formula; case; method; remark; result
amorphous In-Ga-Zn oxide (In:Ga:Zn = 10:1:1); In atom (bonded to 6 O at 2.11 to 2.28 Å), defect-free, quenched sample 6; r2SCAN with semicore states; "such values missed their lab check, which had only other elements; a learned potential made the glass"; quadrupole coupling C_Q of ¹¹⁵In 182 MHz
amorphous indium zinc oxide with an atomic In:Zn ratio of 5:1; In atom (bonded to 6 O at 2.08 to 2.26 Å), melt-quench model no. 7, without defects; LAK on r2SCAN geometries; "such values missed their lab check, which had only other elements; a learned potential made the glass"; quadrupole coupling C_Q of ¹¹⁵In -160 MHz
a-In–Ga–Zn–O with cation ratio In:Ga:Zn = 2:1:2; "In atom (with a share of the trapped electrons; neighbours O at 2.16, 2.19 and 2.21 Å; nearest metal Zn at 2.59 Å; 1.94 Å from the defect) at an O vacancy with one H 3.5 Å away (charge -1; as H on metal; the missing O was bonded to 1 In, 1 Ga and 1 Zn; the metals nearest to the vacant site are Zn at 1.7 Å, In at 1.9 Å, In at 2.4 Å, Zn at 3.3 Å and In at 3.4 Å)"; HSE06 on r2SCAN geometries; "such values missed their lab check, which had only other elements; a learned potential made the glass; it may ionize in a larger cell; metals trap two of the electrons, and in HSE06 such forms are almost never as stable as charge +1"; "quadrupole coupling C_Q of ¹¹⁵In -265 MHz; field-gradient asymmetry η 0.21"
In2O3 (amorphous); "In atom (bonded to 5 O and 1 H; to 6 O without the defect; 2.04 Å from the defect) at an O vacancy holding two H (charge +2; as one H on metal and a hydroxyl; the missing O was bonded to 3 In; nearest metals In at 2.2 Å, In at 2.3 Å, In at 2.4 Å, In at 3.2 Å and In at 3.2 Å)"; LAK on r2SCAN geometries; "such values missed their lab check, which had only other elements; a learned potential made the glass; the sign means little, as η is near 1"; quadrupole coupling C_Q of ¹¹⁵In 129 MHz
amorphous In-Zn oxide (In:Zn = 2:1); In atom (bonded to 5 O at 2.06 to 2.17 Å), defect-free, quenched sample 4; r2SCAN with semicore states; "such values missed their lab check, which had only other elements; a learned potential made the glass"; quadrupole coupling C_Q of ¹¹⁵In -154 MHz
a-In–Ga–Zn–O with cation ratio In:Ga:Zn = 4:1:1; "In atom (bonded to 5 O; to 6 O without the defect; 2.84 Å from the defect) at an O vacancy (charge +2; the missing O was bonded to 3 In; nearest metals In at 2.3 Å, In at 2.4 Å, In at 2.8 Å, In at 3.6 Å and In at 3.6 Å)"; r²SCAN; "such values missed their lab check, which had only other elements; a learned potential made the glass; includes a lasting rearrangement of the glass"; "quadrupole coupling C_Q of ¹¹⁵In -296 MHz; field-gradient asymmetry η 0.61"
amorphous indium zinc oxide with an atomic In:Zn ratio of 1:1; "In atom (with a share of the trapped electrons; neighbours O at 2.08, 2.12, 2.47 and 2.56 Å; nearest metal Zn at 2.54 Å; 1.86 Å from the defect) at an O vacancy holding one H (charge -1; as H on metal; the missing O was bonded to 1 In and 2 Zn; nearest metals Zn at 1.7 Å, In at 1.9 Å, Zn at 2.0 Å, Zn at 3.1 Å and Zn at 3.4 Å)"; r²SCAN; "such values missed their lab check, which had only other elements; a learned potential made the glass; it may ionize in a larger cell; metals trap two of the electrons, and in HSE06 such forms are almost never as stable as charge +1"; "quadrupole coupling C_Q of ¹¹⁵In -447 MHz; field-gradient asymmetry η 0.77"
amorphous In-Ga-Zn oxide (In:Ga:Zn = 2:1:1); "In atom (bonded to 5 O; to 6 O without the defect; 3.51 Å from the defect) at an O vacancy holding one H (charge +1; as H on metal; the missing O was bonded to 3 In; nearest metals In at 1.9 Å, In at 2.1 Å, In at 2.3 Å, In at 3.1 Å and Ga at 3.3 Å)"; HSE06 on r2SCAN geometries; "such values missed their lab check, which had only other elements; a learned potential made the glass; the sign means little, as η is near 1"; quadrupole coupling C_Q of ¹¹⁵In 156 MHz
a-In–Ga–Zn–O with cation ratio In:Ga:Zn = 3:2:1; "In atom (bonded to 5 O; to 6 O without the defect; 2.30 Å from the defect) at an O vacancy (charge 0; the missing O was bonded to 3 In; nearest metals In at 1.7 Å, In at 2.0 Å, In at 2.3 Å, Ga at 3.0 Å and Ga at 3.5 Å)"; HSE06 on r2SCAN geometries; "such values missed their lab check, which had only other elements; a learned potential made the glass"; quadrupole coupling C_Q of ¹¹⁵In 239 MHz
amorphous In-Ga-Zn oxide (In:Ga:Zn = 2:3:1); "In atom (bonded to 5 O; 2.84 Å from the defect) at an O vacancy (charge 0; the missing O was bonded to 2 In, 1 Ga and 1 Zn; nearest metals In at 1.9 Å, Ga at 2.2 Å, Zn at 2.4 Å, In at 2.8 Å and Ga at 3.5 Å)"; LAK on r2SCAN geometries; "such values missed their lab check, which had only other elements; a learned potential made the glass"; quadrupole coupling C_Q of ¹¹⁵In 184 MHz
amorphous indium gallium oxide with an atomic In:Ga ratio of 3:1; In atom (bonded to 6 O at 2.09 to 2.31 Å), melt-quench model no. 6, without defects; LAK on r2SCAN geometries; "such values missed their lab check, which had only other elements; a learned potential made the glass"; quadrupole coupling C_Q of ¹¹⁵In 215 MHz
amorphous In-Ga oxide (In:Ga = 1:2); "In atom (bonded to 5 O; 2.55 Å from the defect) at an O vacancy with one H 3.6 Å away (charge -1; as H on metal; the missing O was bonded to 1 In and 2 Ga; the metals nearest to the vacant site are In at 1.5 Å, Ga at 1.7 Å, In at 2.5 Å, Ga at 3.0 Å and Ga at 3.3 Å)"; LAK on r2SCAN geometries; "such values missed their lab check, which had only other elements; a learned potential made the glass; metals trap two of the electrons, and in HSE06 such forms are almost never as stable as charge +1; the sign means little, as η is near 1"; quadrupole coupling C_Q of ¹¹⁵In 297 MHz
amorphous indium gallium oxide with an atomic In:Ga ratio of 1:1; "In atom (bonded to 6 O; 3.90 Å from the defect) at an O vacancy holding one H (charge +1; as H on metal; the missing O was bonded to 2 In and 1 Ga; nearest metals Ga at 1.7 Å, In at 2.2 Å, In at 2.3 Å, In at 3.6 Å and In at 3.7 Å)"; r²SCAN; "such values missed their lab check, which had only other elements; a learned potential made the glass"; "quadrupole coupling C_Q of ¹¹⁵In -199 MHz; field-gradient asymmetry η 0.53"
amorphous InGaZnO4 (cooled at 3 K/ps); "In atom (bonded to 6 O; 3.73 Å from the defect) at an O vacancy (charge +2; the missing O was bonded to 2 In, 1 Ga and 1 Zn; nearest metals Zn at 2.3 Å, Ga at 2.3 Å, In at 2.4 Å, In at 2.4 Å and Zn at 3.7 Å)"; HSE06 on r2SCAN geometries; "such values missed their lab check, which had only other elements; a learned potential made the glass"; quadrupole coupling C_Q of ¹¹⁵In -285 MHz
a-In–Ga–Zn–O with cation ratio In:Ga:Zn = 3:1:1; In atom (bonded to 6 O at 2.10 to 2.34 Å), melt-quench model no. 6, without defects; r2SCAN with semicore states; "such values missed their lab check, which had only other elements; a learned potential made the glass"; quadrupole coupling C_Q of ¹¹⁵In 189 MHz
amorphous indium zinc oxide with an atomic In:Zn ratio of 1:2; "In atom (bonded to 6 O; 4.00 Å from the defect) at an O vacancy holding one H (charge +1; as H on metal; the missing O was bonded to 2 In and 2 Zn; nearest metals Zn at 1.9 Å, In at 2.1 Å, In at 2.2 Å, Zn at 2.7 Å and Zn at 3.4 Å)"; r²SCAN; "such values missed their lab check, which had only other elements; a learned potential made the glass; includes a lasting rearrangement of the glass"; "quadrupole coupling C_Q of ¹¹⁵In 290 MHz; field-gradient asymmetry η 0.27"
amorphous In-Zn oxide (In:Zn = 1:5); "In atom (bonded to 5 O; 3.08 Å from the defect) at an O vacancy holding two H (charge 0; as two H on metals; the missing O was bonded to 4 Zn; nearest metals Zn at 1.7 Å, Zn at 2.0 Å, Zn at 2.1 Å, Zn at 2.6 Å and In at 3.1 Å)"; HSE06 on r2SCAN geometries; "such values missed their lab check, which had only other elements; a learned potential made the glass"; quadrupole coupling C_Q of ¹¹⁵In -200 MHz
amorphous indium gallium oxide with an atomic In:Ga ratio of 2:1; In atom (bonded to 6 O at 2.07 to 2.49 Å), melt-quench model no. 4, without defects; LAK on r2SCAN geometries; "such values missed their lab check, which had only other elements; a learned potential made the glass"; quadrupole coupling C_Q of ¹¹⁵In -225 MHz
a-In–Ga–Zn–O with cation ratio In:Ga:Zn = 1:4:1; "In atom (bonded to 5 O; 3.84 Å from the defect) at an O vacancy (charge 0; the missing O was bonded to 3 Ga; nearest metals Ga at 1.4 Å, Ga at 1.7 Å, Ga at 2.4 Å, Ga at 3.5 Å and In at 3.6 Å)"; HSE06 on r2SCAN geometries; "such values missed their lab check, which had only other elements; a learned potential made the glass"; quadrupole coupling C_Q of ¹¹⁵In -294 MHz